Relaxed structures from a DFT study of Ti on Hf's site in HfZrO4 (Pc)

They can include metastable forms and reference structures, such as a clean host or a free molecule. Learned potentials proposed many of the starting structures, and made any amorphous part.

A periodic cell (Hf23O96TiZr24, charge +1, net moment 1 μB), relaxed in HSE06:
144
Lattice="-5.2731 -10.1022 5.0861 -5.25 5.0511 -10.1482 5.2808 -5.0511 -10.1641" pbc="T T T"
Zr -0.116 -1.185 -17.765
O -1.377 -4.841 -16.491
O -1.394 0.179 -16.518
O -0.693 -2.184 -15.955
Hf -2.411 -6.138 -15.198
Hf 0.215 -3.855 -15.225
Hf -2.433 -1.175 -15.23
Ti -5.056 -9.043 -15.132
O -1.177 -4.865 -13.963
O -3.811 -0.178 -13.961
O -1.175 0.176 -13.975
O -3.811 -5.223 -13.942
O -4.573 -7.98 -13.459
O -1.923 -7.227 -13.437
O -4.545 -2.863 -13.43
O 0.741 -2.857 -13.423
O -1.908 -2.18 -13.424
Zr -2.777 -8.909 -12.688
Zr -5.388 -6.271 -12.68
Zr -0.138 -6.235 -12.679
Zr 2.515 -3.875 -12.688
Zr -2.777 -3.848 -12.663
Zr -0.137 -1.181 -12.689
Zr -2.781 1.187 -12.691
O -4.026 -10.287 -11.406
O -1.405 -9.921 -11.408
O -4.041 -5.231 -11.405
O 1.221 -5.218 -11.415
O -1.407 -4.868 -11.413
O 3.843 -4.905 -11.428
O -4.035 -0.178 -11.41
O -1.407 0.189 -11.415
O -3.359 -7.888 -10.908
O -5.981 -7.259 -10.877
O -0.717 -7.248 -10.892
O 2.001 -2.85 -10.873
O -3.348 -2.849 -10.877
O -5.983 -2.202 -10.879
O -0.694 -2.196 -10.885
O -3.36 2.218 -10.9
Hf 0.186 -8.92 -10.16
Hf 2.822 -6.228 -10.166
Hf -2.433 -11.279 -10.137
Hf -5.068 -8.929 -10.142
Hf -2.446 -6.225 -10.147
Hf -5.082 -3.877 -10.144
Hf 0.197 -3.871 -10.146
Hf -2.44 -1.173 -10.148
Hf -5.078 1.171 -10.145
O -3.802 -10.273 -8.871
O -1.17 -9.925 -8.876
O -3.819 -5.225 -8.877
O 1.474 -5.212 -8.886
O -6.464 -4.872 -8.874
O -1.171 -4.879 -8.888
O 4.147 -4.853 -8.949
O -3.818 -0.178 -8.881
O -6.455 0.172 -8.876
O -1.184 0.17 -8.882
O 0.728 -7.911 -8.363
O -1.917 -7.249 -8.359
O 0.725 -2.851 -8.366
O -1.922 -2.192 -8.354
O -1.878 -12.291 -8.323
O -4.538 -7.92 -8.343
O -7.179 -7.239 -8.348
O 3.356 -7.209 -8.349
O -4.562 -2.867 -8.343
O -7.195 -2.191 -8.338
O -4.547 2.183 -8.346
Zr -0.099 -11.291 -7.647
Zr -2.765 -8.929 -7.587
Zr 2.492 -8.896 -7.618
Zr -5.416 -6.247 -7.605
Zr -0.15 -6.242 -7.61
Zr -8.055 -3.888 -7.64
Zr -2.792 -3.864 -7.599
Zr 2.484 -3.858 -7.607
Zr -5.421 -1.188 -7.602
Zr -0.163 -1.195 -7.599
Zr -2.782 1.18 -7.604
O -4.051 -10.283 -6.319
O 1.243 -10.289 -6.337
O -1.396 -10.049 -6.323
O -9.371 -5.157 -6.269
O -4.068 -5.232 -6.328
O 1.212 -5.236 -6.339
O -6.729 -4.859 -6.323
O -1.427 -4.888 -6.336
O -4.052 -0.186 -6.328
O -1.417 0.175 -6.333
O -0.447 -12.515 -5.792
O -3.347 -7.921 -5.798
O 1.918 -7.91 -5.807
O -0.739 -7.29 -5.832
O -5.985 -7.237 -5.798
O 1.905 -2.859 -5.818
O -3.387 -2.844 -5.807
O -6.074 -2.223 -5.808
O -0.739 -2.213 -5.818
O -3.34 2.196 -5.796
O -8.732 -2.816 -5.737
Hf -5.097 -8.916 -5.065
Hf 0.185 -8.93 -5.064
Hf -7.726 -6.233 -5.055
Hf -2.461 -6.234 -5.067
Hf -5.1 -3.875 -5.06
Hf 0.173 -3.877 -5.067
Hf -2.46 -1.181 -5.064
Hf -2.494 -11.259 -5.01
O -3.822 -10.272 -3.801
O -1.181 -9.943 -3.803
O -9.096 -5.222 -3.803
O -3.832 -5.227 -3.804
O -6.466 -4.876 -3.794
O -1.197 -4.885 -3.809
O -3.826 -0.175 -3.798
O -1.188 0.173 -3.807
O -1.922 -12.281 -3.265
O -4.56 -7.92 -3.264
O -7.194 -7.239 -3.268
O -1.923 -7.241 -3.277
O -4.568 -2.863 -3.274
O 0.701 -2.866 -3.279
O -1.927 -2.187 -3.273
Zr -2.778 -8.908 -2.513
Zr -5.422 -6.238 -2.522
Zr -0.154 -6.234 -2.529
Zr -2.79 -3.867 -2.529
Zr -0.167 -1.18 -2.506
O -1.417 -9.935 -1.259
O -4.051 -5.234 -1.252
O -1.421 -4.875 -1.259
O -4.056 -10.292 -1.25
O -3.356 -7.914 -0.728
O -5.988 -7.25 -0.717
O -3.366 -2.849 -0.735
O -0.734 -2.213 -0.726
Hf -2.459 -11.291 0
Hf -5.099 -8.933 0.003
Hf -2.461 -6.232 0.005
O -3.834 -10.297 1.292
O -3.835 -5.227 1.279
O -4.532 -7.915 1.775

A periodic cell (Hf23O96TiZr24), relaxed in HSE06:
144
Lattice="-5.2731 -10.1022 5.0861 -5.25 5.0511 -10.1482 5.2808 -5.0511 -10.1641" pbc="T T T"
Zr -0.116 -1.145 -17.814
O -1.396 -4.869 -16.491
O -1.383 0.185 -16.529
O -0.697 -2.191 -15.98
Ti -4.986 -8.824 -15.163
Hf -2.431 -6.222 -15.215
Hf 0.193 -3.861 -15.235
Hf -2.422 -1.177 -15.243
O -1.176 -4.875 -13.963
O -3.803 -0.181 -13.962
O -1.172 0.171 -13.982
O -3.805 -5.229 -13.947
O -4.551 -7.931 -13.496
O -1.915 -7.236 -13.424
O -4.545 -2.87 -13.427
O 0.718 -2.859 -13.442
O -1.912 -2.185 -13.438
Zr -2.755 -8.929 -12.684
Zr -5.399 -6.238 -12.672
Zr -0.141 -6.238 -12.687
Zr -2.771 -3.858 -12.678
Zr 2.493 -3.882 -12.696
Zr -0.139 -1.185 -12.693
Zr -2.782 1.189 -12.693
O 3.778 -4.951 -11.498
O -4.03 -10.284 -11.407
O -1.401 -9.928 -11.405
O -4.043 -5.228 -11.404
O 1.189 -5.222 -11.417
O -1.42 -4.875 -11.41
O -4.035 -0.173 -11.41
O -1.408 0.184 -11.423
O -3.359 -7.891 -10.914
O -5.971 -7.251 -10.876
O -0.719 -7.257 -10.886
O 1.927 -2.859 -10.886
O -3.349 -2.848 -10.883
O -5.976 -2.198 -10.866
O -0.714 -2.2 -10.897
O -3.355 2.226 -10.903
Hf 0.195 -8.922 -10.15
Hf 2.829 -6.211 -10.172
Hf 0.18 -3.873 -10.151
Hf -2.443 -1.174 -10.152
Hf -2.437 -11.289 -10.137
Hf -5.067 -8.926 -10.143
Hf -2.447 -6.234 -10.146
Hf -5.079 -3.876 -10.134
Hf -5.076 1.179 -10.143
O 4.15 -4.822 -8.983
O -3.802 -10.273 -8.878
O -1.166 -9.935 -8.872
O -3.811 -5.227 -8.875
O 1.466 -5.218 -8.891
O -6.449 -4.878 -8.868
O -1.177 -4.885 -8.882
O -3.813 -0.175 -8.882
O -6.449 0.18 -8.874
O -1.181 0.17 -8.892
O 0.729 -7.914 -8.356
O -1.912 -7.253 -8.357
O 3.36 -7.205 -8.355
O 0.721 -2.862 -8.362
O -1.914 -2.193 -8.361
O -4.538 2.198 -8.358
O -1.904 -12.288 -8.324
O -4.536 -7.921 -8.345
O -7.172 -7.244 -8.347
O -4.55 -2.867 -8.34
O -7.194 -2.186 -8.322
Zr -0.126 -11.299 -7.615
Zr -2.768 -8.93 -7.589
Zr 2.5 -8.898 -7.614
Zr -5.415 -6.245 -7.596
Zr -0.143 -6.24 -7.608
Zr -8.067 -3.864 -7.565
Zr -2.778 -3.866 -7.599
Zr 2.495 -3.863 -7.624
Zr -5.415 -1.188 -7.598
Zr -0.148 -1.19 -7.61
Zr -2.78 1.185 -7.605
O -4.048 -10.288 -6.33
O 1.222 -10.301 -6.329
O -1.404 -10.008 -6.321
O -4.049 -5.236 -6.326
O 1.226 -5.236 -6.342
O -9.393 -5.14 -6.26
O -6.7 -4.884 -6.32
O -1.412 -4.885 -6.334
O -4.048 -0.178 -6.335
O -1.407 0.176 -6.348
O -3.342 -7.918 -5.798
O 1.917 -7.913 -5.809
O -0.727 -7.28 -5.824
O -5.982 -7.249 -5.793
O -3.355 -2.855 -5.805
O 1.921 -2.861 -5.809
O -5.996 -2.207 -5.798
O -0.722 -2.209 -5.825
O -3.339 2.19 -5.794
O -0.667 -12.453 -5.738
O -8.634 -2.867 -5.74
Hf -5.087 -8.926 -5.07
Hf 0.187 -8.934 -5.066
Hf -2.449 -6.233 -5.065
Hf -5.082 -3.876 -5.059
Hf 0.187 -3.87 -5.066
Hf -2.447 -1.178 -5.071
Hf -2.459 -11.312 -5.041
Hf -7.733 -6.221 -5.045
O -3.816 -10.285 -3.805
O -1.18 -9.936 -3.8
O -9.068 -5.213 -3.778
O -3.815 -5.23 -3.797
O -6.444 -4.879 -3.79
O -1.184 -4.89 -3.807
O -3.826 -0.183 -3.806
O -1.185 0.174 -3.83
O -4.554 -7.927 -3.266
O -7.184 -7.238 -3.262
O -1.919 -7.246 -3.273
O -4.559 -2.87 -3.269
O 0.705 -2.862 -3.278
O -1.919 -2.197 -3.293
O -1.933 -12.265 -3.234
Zr -2.781 -8.922 -2.526
Zr -5.41 -6.244 -2.518
Zr -0.151 -6.239 -2.526
Zr -2.779 -3.86 -2.524
Zr -0.166 -1.159 -2.498
O -1.415 -9.926 -1.255
O -1.421 -4.881 -1.257
O -4.047 -10.292 -1.245
O -4.05 -5.235 -1.245
O -3.353 -7.909 -0.73
O -5.986 -7.254 -0.714
O -3.363 -2.847 -0.732
O -0.735 -2.22 -0.733
Hf -2.457 -11.283 0.015
Hf -5.086 -8.932 0.01
Hf -2.461 -6.234 0.015
O -3.826 -10.285 1.307
O -3.829 -5.226 1.288
O -4.556 -7.911 1.797

A periodic cell (Hf23O96TiZr24, charge -1, net moment 1 μB), relaxed in HSE06:
144
Lattice="-5.2731 -10.1022 5.0861 -5.25 5.0511 -10.1482 5.2808 -5.0511 -10.1641" pbc="T T T"
Zr -0.138 -1.146 -17.81
O -1.402 -4.876 -16.491
O -1.387 0.187 -16.504
O -0.702 -2.192 -15.972
Ti -5.018 -8.903 -15.177
Hf -2.447 -6.244 -15.225
Hf 0.192 -3.865 -15.232
Hf -2.427 -1.176 -15.234
O -3.805 -5.222 -13.958
O -1.174 -4.872 -13.961
O -3.806 -0.177 -13.959
O -1.174 0.174 -13.97
O -4.529 -7.909 -13.399
O -1.907 -7.231 -13.421
O -4.545 -2.868 -13.419
O 0.713 -2.866 -13.434
O -1.915 -2.183 -13.43
Zr -2.789 -8.916 -12.696
Zr -5.396 -6.253 -12.681
Zr -0.14 -6.237 -12.689
Zr -2.771 -3.866 -12.684
Zr 2.502 -3.877 -12.687
Zr -0.137 -1.186 -12.691
Zr -2.779 1.19 -12.683
O 3.824 -4.918 -11.471
O -4.034 -10.288 -11.416
O -1.401 -9.918 -11.413
O -4.034 -5.235 -11.408
O 1.211 -5.229 -11.419
O -1.409 -4.871 -11.412
O -4.037 -0.185 -11.41
O -1.403 0.18 -11.421
O -3.338 -7.912 -10.867
O -5.967 -7.241 -10.858
O -0.708 -7.246 -10.874
O -3.344 -2.856 -10.878
O 1.908 -2.862 -10.884
O -5.972 -2.197 -10.869
O -0.716 -2.196 -10.888
O -3.335 2.183 -10.869
Hf 2.834 -6.207 -10.166
Hf 0.181 -3.876 -10.155
Hf -2.446 -1.174 -10.152
Hf -2.437 -11.279 -10.15
Hf -5.07 -8.927 -10.147
Hf 0.191 -8.932 -10.144
Hf -2.442 -6.234 -10.146
Hf -5.081 -3.88 -10.142
Hf -5.076 1.178 -10.139
O -3.813 -10.279 -8.886
O -1.178 -9.941 -8.873
O -3.816 -5.229 -8.879
O 1.436 -5.234 -8.893
O -6.447 -4.882 -8.874
O -1.189 -4.877 -8.882
O 4.063 -4.848 -8.922
O -3.815 -0.177 -8.878
O -6.444 0.175 -8.873
O -1.185 0.176 -8.894
O -1.925 -12.293 -8.353
O 3.349 -7.228 -8.358
O 0.714 -2.871 -8.355
O -1.917 -2.186 -8.355
O -4.549 -7.924 -8.339
O 0.713 -7.919 -8.344
O -7.185 -7.234 -8.334
O -1.918 -7.238 -8.343
O -4.55 -2.87 -8.342
O -7.184 -2.187 -8.332
O -4.553 2.192 -8.346
Zr -0.155 -11.329 -7.568
Zr -2.774 -8.927 -7.603
Zr 2.49 -8.913 -7.613
Zr -5.412 -6.239 -7.599
Zr -0.144 -6.235 -7.609
Zr -8.073 -3.87 -7.568
Zr -2.778 -3.866 -7.606
Zr 2.496 -3.874 -7.633
Zr -5.417 -1.189 -7.597
Zr -0.145 -1.185 -7.62
Zr -2.785 1.195 -7.606
O -4.043 -10.285 -6.34
O 1.219 -10.284 -6.335
O -1.411 -9.928 -6.326
O -9.28 -5.249 -6.325
O -4.035 -5.235 -6.331
O 1.229 -5.231 -6.343
O -6.659 -4.864 -6.328
O -1.406 -4.869 -6.335
O -4.047 -0.177 -6.332
O -1.409 0.178 -6.35
O -0.736 -12.338 -5.8
O -3.346 -7.907 -5.8
O 1.915 -7.905 -5.806
O -5.984 -7.246 -5.797
O -0.715 -7.248 -5.803
O -8.615 -2.862 -5.791
O -3.349 -2.854 -5.805
O 1.924 -2.859 -5.802
O -5.978 -2.194 -5.788
O -0.714 -2.198 -5.816
O -3.345 2.192 -5.795
Hf -2.428 -11.31 -5.066
Hf -5.082 -8.925 -5.072
Hf 0.182 -8.928 -5.071
Hf -7.736 -6.21 -5.072
Hf -2.447 -6.227 -5.068
Hf -5.081 -3.876 -5.066
Hf 0.191 -3.865 -5.068
Hf -2.445 -1.175 -5.07
O -3.826 -10.28 -3.811
O -1.186 -9.929 -3.804
O -9.101 -5.217 -3.802
O -3.822 -5.224 -3.802
O -6.463 -4.872 -3.802
O -1.187 -4.881 -3.806
O -3.821 -0.179 -3.803
O -1.186 0.177 -3.826
O -4.56 -7.918 -3.271
O -7.199 -7.227 -3.259
O -1.925 -7.239 -3.272
O -4.56 -2.869 -3.267
O 0.705 -2.863 -3.267
O -1.923 -2.192 -3.285
O -1.938 -12.268 -3.241
Zr -2.785 -8.927 -2.536
Zr -5.425 -6.235 -2.527
Zr -0.156 -6.238 -2.529
Zr -2.784 -3.856 -2.52
Zr -0.149 -1.153 -2.504
O -4.048 -10.288 -1.263
O -1.419 -9.915 -1.254
O -4.055 -5.236 -1.252
O -1.423 -4.878 -1.255
O -3.355 -7.906 -0.736
O -5.992 -7.251 -0.73
O -3.361 -2.852 -0.725
O -0.726 -2.211 -0.726
Hf -2.456 -11.278 0.01
Hf -5.087 -8.928 0.001
Hf -2.464 -6.235 0.018
O -3.835 -10.274 1.268
O -3.82 -5.218 1.278
O -4.562 -7.909 1.782

A periodic cell (Hf23O96TiZr24, charge -1, net moment 1 μB), relaxed in HSE06:
144
Lattice="-5.2731 -10.1022 5.0861 -5.25 5.0511 -10.1482 5.2808 -5.0511 -10.1641" pbc="T T T"
Zr -0.137 -1.183 -17.765
O -1.394 -4.892 -16.474
O -1.396 0.184 -16.488
O -0.704 -2.197 -15.957
Ti -2.372 -6.261 -15.154
Hf 0.169 -3.896 -15.231
Hf -2.434 -1.178 -15.219
O -3.829 -5.25 -13.964
O -3.81 -0.171 -13.957
O -1.176 0.179 -13.959
O -1.184 -4.851 -13.934
O -4.554 -7.935 -13.392
O -1.913 -7.22 -13.43
O -4.54 -2.869 -13.422
O 0.714 -2.87 -13.427
O -1.918 -2.179 -13.419
Zr -2.769 -8.906 -12.683
Zr -5.394 -6.224 -12.695
Zr -0.153 -6.228 -12.695
Zr -2.779 -3.899 -12.715
Zr 2.488 -3.864 -12.69
Zr -0.147 -1.195 -12.686
Zr -2.774 1.186 -12.679
O -4.038 -10.283 -11.407
O -1.406 -9.924 -11.413
O -4.032 -5.235 -11.408
O 1.225 -5.232 -11.417
O -1.406 -4.869 -11.403
O 3.86 -4.868 -11.422
O -4.041 -0.182 -11.41
O -1.413 0.178 -11.41
O -3.338 -7.908 -10.869
O -5.973 -7.241 -10.869
O -0.713 -7.25 -10.886
O -3.341 -2.859 -10.879
O 1.916 -2.855 -10.887
O -5.973 -2.196 -10.884
O -0.707 -2.192 -10.871
O -3.347 2.195 -10.877
Hf -2.449 -11.286 -10.145
Hf -5.078 -8.92 -10.145
Hf 0.193 -8.922 -10.147
Hf -2.44 -6.228 -10.143
Hf 2.826 -6.229 -10.146
Hf -5.071 -3.869 -10.141
Hf 0.186 -3.878 -10.149
Hf -2.452 -1.186 -10.146
Hf -5.081 1.172 -10.137
O -3.819 -10.279 -8.878
O -1.183 -9.925 -8.882
O -3.81 -5.228 -8.878
O 1.453 -5.219 -8.886
O -6.435 -4.883 -8.877
O -1.179 -4.88 -8.877
O 4.083 -4.874 -8.89
O -3.816 -0.171 -8.88
O -6.452 0.174 -8.871
O -1.186 0.175 -8.881
O 0.718 -7.909 -8.363
O -7.182 -2.193 -8.375
O -1.93 -12.287 -8.346
O -4.554 -7.918 -8.343
O -7.187 -7.238 -8.336
O -1.919 -7.236 -8.343
O 3.345 -7.239 -8.347
O -4.546 -2.866 -8.345
O 0.715 -2.864 -8.348
O -1.917 -2.184 -8.343
O -4.551 2.188 -8.345
Zr -0.138 -11.275 -7.596
Zr -2.784 -8.919 -7.605
Zr 2.491 -8.947 -7.578
Zr -5.415 -6.234 -7.6
Zr -0.141 -6.246 -7.6
Zr -2.782 -3.865 -7.602
Zr 2.49 -3.86 -7.611
Zr -5.44 -1.195 -7.573
Zr -0.147 -1.182 -7.607
Zr -2.786 1.183 -7.6
Zr -8.051 -3.822 -7.547
O 1.178 -10.228 -6.381
O -4.056 -10.282 -6.33
O -1.436 -9.924 -6.334
O -9.314 -5.233 -6.309
O -4.048 -5.23 -6.332
O 1.221 -5.224 -6.338
O -6.682 -4.89 -6.326
O -1.412 -4.869 -6.331
O -4.041 -0.188 -6.33
O -1.409 0.181 -6.334
O -0.732 -12.29 -5.797
O -3.357 -7.904 -5.798
O 1.913 -7.89 -5.803
O -5.989 -7.255 -5.795
O -0.72 -7.252 -5.803
O -3.347 -2.857 -5.795
O -8.631 -2.831 -5.803
O 1.918 -2.848 -5.802
O -5.999 -2.234 -5.833
O -0.717 -2.194 -5.803
O -3.359 2.191 -5.798
Hf 0.205 -13.945 -5.068
Hf -2.461 -11.279 -5.069
Hf -5.092 -8.927 -5.064
Hf 0.194 -8.947 -5.076
Hf -7.723 -6.231 -5.057
Hf -2.45 -6.23 -5.069
Hf -5.097 -3.866 -5.07
Hf 0.183 -3.869 -5.071
Hf -2.453 -1.175 -5.068
O -3.832 -10.279 -3.798
O -1.207 -9.918 -3.809
O -9.083 -5.224 -3.787
O -3.823 -5.23 -3.801
O -6.458 -4.875 -3.796
O -1.19 -4.875 -3.806
O -3.832 -0.178 -3.804
O -1.194 0.176 -3.806
O -1.927 -12.281 -3.269
O -4.562 -7.918 -3.267
O -7.192 -7.238 -3.259
O -1.929 -7.231 -3.267
O -4.563 -2.864 -3.272
O 0.704 -2.862 -3.27
O -1.926 -2.181 -3.269
Zr -2.788 -8.916 -2.528
Zr -5.422 -6.235 -2.522
Zr -0.152 -6.242 -2.534
Zr -2.793 -3.862 -2.531
Zr -0.153 -1.175 -2.523
O -1.415 -9.915 -1.26
O -4.054 -5.227 -1.259
O -1.419 -4.865 -1.259
O -4.048 -10.282 -1.248
O -3.363 -7.899 -0.733
O -5.994 -7.25 -0.718
O -3.358 -2.851 -0.73
O -0.724 -2.196 -0.722
Hf -2.452 -11.267 0.019
Hf -5.085 -8.922 0.021
Hf -2.458 -6.224 0.002
O -3.827 -10.264 1.291
O -3.826 -5.226 1.264
O -4.575 -7.908 1.806
